DFT results

| compound | space group | case | method | calculated bandgap energy [eV] |
|---|---|---|---|---|
| Pt5Zn2Al | Pbam | (100) face, film 8.1 angstroms in thickness | DFT (PBEsol) | 0.00 |